First-principles data

Mn2V3O8 (space group Pca2_1, #29)
functional: r²SCAN+U
bulk modulus B_0: 139 GPa

cubic boron arsenide
functional: HSE06's gap, shifted by Allen-Heine-Cardona theory (r²SCAN) and a learned potential's expansion (of a structure that only it relaxed)
band gap at 300 K using r2SCAN phonons: 1.71 eV

CaPt2In7(116) surface (space group I4/mmm, #139)
functional: r²SCAN+rVV10
E_vac − E_F: 4.12 eV

TlYS2 (space group R-3m, #166)
functional: the RPA on the volume (on r²SCAN's orbitals)
V_0 (RPA): 25.73 A^3/atom

TlSe-type InGaSe2
functional: r²SCAN+rVV10
formation energy per atom: -0.58 eV per atom

Sr3InP3(101) surface (space group Pnma, #62)
functional: r2SCAN
E_surf: 0.65 J/m^2

TiMnPt2 (space group P4/mmm)
functional: r2SCAN
bulk modulus B_0: 194 GPa

manganese pyroantimonate (space group C2/m, #12)
functional: r²SCAN+U
net magnetic moment μ: 0.00 μB per atom

cubic germanium telluride (space group Fm-3m, #225)
functional: HSE06
calculated VBM–CBM gap: 0.49 eV
lab value: GeTe (amorphous): optical gap 0.7 eV (298 K, Tauc gap)

CaPtSb(210) surface (space group Pnma, #62)
functional: r²SCAN+rVV10
E_surf: 1.02 J/m^2

Pd5Au7 (space group C2/m, #12)
functional: r2SCAN
atomic volume: 16.4 A^3/atom

Co2AlGe (space group Fm-3m, #225)
functional: r2SCAN
atomic volume: 11.5 A^3/atom

K2PbF4 (space group P2_1/c, #14)
functional: r2SCAN
bulk modulus B_0: 26 GPa

Ta2VO6 (space group P4_2/mnm, #136)
functional: r2SCAN
maximum atomic magnetic moment μ_max: 2.06 μ_B
saturation magnetisation μ_0M_s: 0.00 T
E(lowest non-FM order) − E(FM): -16 meV per magnetic atom

HgCd4S5 (space group I-4)
functional: HSE06
calculated direct gap E_g^dir: 1.77 eV

AgMgGaSe3 (space group Cc, #9)
functional: r2SCAN
formation energy per atom: -0.83 eV per atom